DFT results

r²SCAN predicts that the tantalum–nitrogen complex (Ta_Hf–N_O) in m-HfO2 (on O bonded to 3 Hf at 2.08 Å on average, magnetization 0 μB per cell at charge +2 and 1 μB per cell at charge +1) (remark: one charge is never the lowest (negative U); from an extrapolated curve; such values missed their lab check) has a structural relaxation energy of the q = +2 state from the atomic positions of the q = +1 state of 1.45 eV.
ωB97M-V//ωB97X-D3(BJ) gives gaseous Mg(EtCp)(OH) (name: (ethylcyclopentadienyl)(hydroxo)magnesium) (remark: the ion is at best metastable) a Mg 3s weight in the excess-electron MO of the relaxed anion of 56 %, a fraction of the relaxed anion's excess-electron orbital outside the occupied free-atom shells of 34 % and a r.m.s. radius of the attached electron's orbital in the geometry-optimised anion of 3.0 Å.
r²SCAN gives interstitial In atom in the vicinity of the a-Al2O3/a-InGaZn4O7 interface (0.7 Å inside a-InGaZn4O7 from interface 2, O coordination number 5 (q = +3) and 5 (q = +1)) (remark: one site in one model; one charge is only metastable; the glass itself may hold the carrier; includes a wider rearrangement of the stack; the defect moves or rebonds away from this site; not converged with the cell's size; the same calculation in HSE06 missed its lab check) a (+3/+1) charge transition level above the VBM of amorphous InGaZn4O7 of 1.87 eV.
LDA on r²SCAN+rVV10 geometries gives the SrMoO3(001)/BaTiO3(001)/SrRuO3(001) stack, listed top to bottom, with both electrodes SrO-terminated and tetragonal P4mm BaTiO3, short-circuited (17 cation planes thick, ending in TiO2, cubic perovskite SrRuO3 and cubic perovskite SrMoO3 strained to fit the film, abrupt single-domain model, polarized away from the top interface) (remark: the same calculation in HSE06 missed its lab check; sensitive to the k-mesh; sensitive to spin; a band edge is near the Fermi level in r2SCAN+rVV10, so carriers may spill into the film) an electron Schottky barrier height with polarization pointing away from the interface of 0.23 eV, an n-type SBH (polarization into the interface) of -0.04 eV, a Schottky barrier for holes ΦBp (P away from the contact) of 1.54 eV and a φBp at the interface where P points from the film into the electrode of 1.81 eV.
rev-vdW-DF2 predicts that an ordered monolayer of the thiol C12H23F3S (R-SH → RS* + H*, R = 12,12,12-trifluorododecyl, H* on a surface anion) on bare monoclinic ZrO2(-111) substrate (remark: not checked against measurements; a small difference, which magnifies errors; at one density or more, protons moved, so the layer isn't quite the equation's product) has an incremental reaction energy per added molecule (2.25 → 4.51 nm⁻², negative if exothermic) of -1.2 eV.
PBEsol gives the antimony–boron complex (Sb_Ge–B_Ge) in alpha-Ge (at the measured lattice, charge 0, C3v symmetry, local vibrational mode: the highest of 2, 2-fold degenerate) a harmonic mode frequency ω (64-site supercell, Brillouin zone sampled at one point) of 561 1/cm.
RPBE gives a single Os adatom on Pt(111) (remark: the same calculation in r2SCAN+rVV10 missed its lab check on barriers) a hopping barrier along the easiest diffusion direction of 0.361 eV.
r²SCAN+rVV10 gives S-covered Si(100) at 6.8 S atoms/nm², starting from the clean p(2×2) buckled-dimer surface (cell area 1.18 nm²) (remark: a rebuilt layer, which a real surface needn't reach; from a provisional projection) a mean S-Si ICOHP for added S bonded to 2 Si of -6.27 eV and a mean S-Si bond order (ICOBI) for added S bonded to 2 Si of 0.92.
HSE06 predicts that vacancy-mediated carbon diffusion on the oxygen sublattice in theta-Al2O3 in C2/m, #12 (path: the lowest for long-range travel along one line, charge -2) (remark: not checked against measurements) has a migration energy barrier of 3.96 eV.
r²SCAN+rVV10 predicts that wurtzite AlN with Mg on 6.25% of the cation sites and W on 2.08% of the cation sites (stress-free, one quasi-random Al44Mg3WN48 cell, uniform polarization reversal through the layered hexagonal structure) has a VTS per cation of 19.97 Å³, a c/a at the transition state of 1.307 and a computed band-gap energy (at the transition state) of 1.27 eV.
HSE06 gives the vacancy–zirconium complex (V_N–Zr_Al) in wurtzite AlN (charge -1, spin 1/2, about Cs symmetry, nucleus: Al with 4 N at 1.87 to 1.90 Å, 5.3 Å from the atom with the most spin, mean of 2 alike) a N↑ − N↓ in the atom's Voronoi cell of 0.010 electrons, an atomic s spin population ρs (PAW sphere) of 0.003 electrons, a Np↑ − Np↓ in the atom's PAW sphere of 0.004 electrons and a Nd↑ − Nd↓ in the atom's PAW sphere of 0.001 electrons.
r²SCAN predicts that N on O's site in MgO in Fm-3m (net spin 1 μB at charge +4 and 0 μB at charge +3) (remark: it has rearranged away from the named sites; the spin is unsure; an unsure charge correction; one charge would lose its carrier to a band; from an extrapolated curve; such barriers missed their lab check, and real ones can be far lower) has a Marcus barrier for valence-band hole capture by the +3 charge state of 0.73 eV.
HSE06 on r²SCAN+rVV10 geometries predicts that ZrO2, tetragonal, S.G. P42/nmc, cation sites 3.12% Y and 3.12% V (fully relaxed, single Zr30YVO64 SQS) (remark: the same calculation in r2SCAN+rVV10 missed its lab check) has an energy difference from the polar Pca2_1 phase, E − E(Pca2_1) of -1.8 meV per formula unit.
r²SCAN gives an O atom (bonded to 2 In and 1 Ga; 3.84 Å from the defect) at interstitial H (charge +1; as a hydroxyl; nearest metals Ga at 2.3 Å, In at 2.6 Å, In at 2.6 Å, Ga at 2.7 Å and Ga at 2.7 Å) in amorphous indium-gallium oxide (1:2 In:Ga) (remark: such values missed their lab check; a learned potential made the glass) a ¹⁷O quadrupole coupling constant (C_Q) of 4.33 MHz and a quadrupole asymmetry parameter η of 0.21.
r²SCAN with a full core hole predicts that an O atom (of a hydroxyl; neighbours In at 2.24 Å (which has 6 O), In at 2.37 Å (6 O), In at 2.46 Å (6 O); H at 0.971 Å; 0.97 Å from the defect) at interstitial H (charge +1; as a hydroxyl; nearest metals In at 2.7 Å, Zn at 2.7 Å, In at 2.8 Å, In at 2.9 Å and In at 3.2 Å) in amorphous indium-zinc oxide (5:1 In:Zn) (broadening width 1 eV, energies corrected to reproduce the experimental peak in ZnO) (remark: such values missed their lab check; a learned potential made the glass; includes a lasting rearrangement of the glass) has an O K-edge XANES onset energy at σ = 0.25 Mb of 533.05 eV, an E_centroid (O K-edge XAS, 528–548 eV) of 538.87 eV, an O K-edge XAS peak position (1st of 2 peaks) of 535.2 eV and an O K-edge XAS peak position (peak 2 of 2) of 539.2 eV.
r²SCAN on r²SCAN+rVV10 geometries predicts that hexagonal 2H-MoTe2 (P63/mmc) with Te sites 1% occupied by Sb (2.6×10²⁰ dopants/cm³) (bulk layered material, ordered neutral dopants, lattice constants fixed at pristine r2SCAN+rVV10 values, SOC neglected) (remark: the same calculation in HSE06 missed its lab check) has a plasma effective mass of holes (undoped host, rigid bands, same carrier density) of 1.30 mₑ and an unscreened plasma energy of the undoped host in the rigid-band approximation at the same hole concentration of 0.524 eV.
r²SCAN predicts that the tellurium–nitrogen complex (Te_P–N_P) in zinc-blende GaP (charge +1, Cs symmetry, local vibrational mode: the 2nd highest of 3) has a mode kinetic energy fraction on the defect N of 0.90 and a displacement angle θ relative to ⟨110⟩ (defect N) of 1 degrees.
HSE06 gives a single chlorine atom adsorbed on a suspended GaTe monolayer (remark: not checked against measurements) a binding energy of the free neutral atom to the sheet (positive if bound) of 1.18 eV.
LAK on r²SCAN geometries gives an O atom (bonded to 2 Ga and 1 Zn; 4.00 Å from the defect) at an O vacancy (charge 0; the missing O was bonded to 2 Ga and 1 Zn; nearest metals Zn at 1.5 Å, Ga at 1.9 Å, Ga at 2.4 Å, Ga at 2.9 Å and Zn at 3.2 Å) in amorphous gallium-zinc oxide (1:2 Ga:Zn) (remark: such values missed their lab check; a learned potential made the glass; includes a lasting rearrangement of the glass) a ¹⁷O quadrupole coupling constant (C_Q) of 4.76 MHz.
r²SCAN gives InN (space group P6_3mc) doped with 4.5×10²⁰ cm⁻³ of Si replacing 1.39% of the In atoms (periodic arrangement of neutral dopant atoms, cell size and shape as in the undoped r2SCAN bulk) (remark: not checked against measurements) an average linear lattice strain if the cell were allowed to relax of -0.201 %, a Δc/c upon cell relaxation of -0.155 %, a lattice strain perpendicular to the c axis upon cell relaxation of -0.224 % and a linear lattice strain per unit dopant concentration of -4.51 Å³.
r²SCAN+rVV10 predicts that polar orthorhombic (Pca21) Hf0.5Zr0.5O2 with La on 6.25% of the cation sites, Gd on 6.25% of the cation sites and compensating vacancies on 3.12% of the O sites (stress-free, one quasi-random Hf14Zr14La2Gd2O62 cell) has an effective CN of Gd of 6.7, an average bond length of Gd of 2.318 Å, an effective CN of O of 3.3 and an average bond length of O of 2.148 Å.
HISS gives a vacancy of O next to a vacancy of O in HfZrO4 in Pc (on the O site with 2 Hf + 1 Zr neighbours at a mean 2.11 Å and the O site with 2 Hf + 2 Zr neighbours at a mean 2.19 Å, net spin 1 μB at charge +3 and 0 μB at charge +2, in a metastable form at charge +3) (remark: one charge is never the lowest (negative U); the pair isn't bound at some charges; such values missed their lab check) a luminescence band width at 0 K for capture of an electron by the defect with charge +3 of 0.50 eV.
r²SCAN on HSE06 geometries predicts that a magnesium-on-germanium substitution (Mg_Ge) in hexagonal GeO2 (charge +2, spin 2, about C1 symmetry, nucleus: O with 2 Ge at 1.75 to 1.76 Å, 5.56 Å from the atom with the most spin) (remark: a lower, rearranged state exists; the ground state is unsure) has an oxygen-17 quadrupole coupling constant (QCC) of -6.81 MHz and a N↑ − N↓ in the atom's Voronoi cell of 0.040 electrons.
rev-vdW-DF2 predicts that the band of the O-H stretch of hydrogen-bonded OH bonded to three In (one mode per cell) at the reacting site after the step O-H* + HfCl4 → O-HfCl3* + HCl on hydroxylated bixbyite In2O3(111) slab carrying 3.4 bridge-bonded OH per nm² (simulation cell of 1.8 nm²) (remark: such values missed their lab check in r2SCAN+rVV10; noisy force constants; the product may have lower forms) has a harmonic normal-mode frequency of 3395 1/cm.
HSE06 on r²SCAN+rVV10 geometries gives (Mg, Zr)-codoped w-GaN with Mg on 8.33% and Zr on 8.33% of cation sites ((0001) thin film, +2% epitaxial strain, one Ga40Mg4Zr4N48 SQS supercell, lowest unconstrained path found for ferroelectric switching of 48 f.u.) a computed band-gap energy (at the transition state) of 2.72 eV.
DD-RSH-CAM predicts that an interstitial gold atom (Au_i) in trigonal YOF (remark: this charge state isn't settled) has a nearest-neighbour Au–O distance, charge state +5 of 2.01 Å, a nearest-neighbour Au–O distance, charge state +3 of 2.00 Å and a nearest-neighbour Au–O distance, charge state +1 of 2.06 Å.
rev-vdW-DF2 gives an ordered monolayer of the carboxylic acid C9H18O2 (R-COOH → RCOO* + ½ H2, R = octyl) on bare β-Mo2N-type tetragonal W2N(001) (5.46 molecules per square nanometre, with 1 in the computational cell) (remark: this kind of calculation missed its lab check; such changes were mostly too negative) a work function change upon coating of -1.56 eV.
optB88-vdW//rev-vdW-DF2 gives the reaction Ir(CH2CHCH2)(CO)3* + O* → Ir(CH2CHCH2)(CO)2* + CO2* on the Ir(100) surface (remark: this method puts whole depositions too far uphill) a reaction energy at infinite separation of the adsorbed species of 0.52 eV.
PBEsol on rescaled r²SCAN geometries predicts that the substitutional Al-Ti pair (both on Ru sites) in Ru in P63/mmc, #194 (96-site cell, d_pair = 3.77 Å, site-to-site distance 3.79 Å, 4 host neighbors in common) (remark: the same calculation in r2SCAN missed its lab check on indium's pairs in Cu and Ag) has an Eb (positive if bound) of -0.036 eV.
r²SCAN+rVV10 predicts that a shorted capacitor of wurtzite Al0.67Sc0.33N (0001) between Pt(111) electrodes (8 cation planes thick, ordered alloy with zigzag chains of the rarer cation, fcc Pt strained to fit the film, abrupt single-domain model, with Ti in place of the metal of the electrode's first plane at its top interface, polarized away from the top interface) (remark: not checked against measurements; an electrode reconstructed) has a fraction of the bulk out-of-plane polarization retained at the center of the film of 108 %.
r²SCAN predicts that CoAl in Pm-3m, #221 (under [111] uniaxial compressive stress) (remark: past the first instability in r2SCAN) has a relative volume change at 18% compressive strain of -12.3 %, a relative volume change at 20% compressive strain of -13.6 %, a relative volume change at 22% compressive strain of -15.0 %, a relative volume change at 24% compressive strain of -16.2 %, a relative volume change at 26% compressive strain of -17.2 % and a relative volume change at 28% compressive strain of -18.3 %.
r²SCAN gives chlorine substituting for oxygen in amorphous indium zinc oxide with In:Zn = 1:5 (averaged over sites) (remark: a learned potential made the glass; not checked against measurements; the sites that gave a value needn't be typical) a V_O filling energy per ½Cl2 (charge 0 vacant, +1 occupied, εF at the CBM, negative if energy is released) of -2.78 eV and a V_O filling energy per ½Cl2 (charge +2 vacant, +1 occupied, εF at the CBM, negative if energy is released) of -2.12 eV.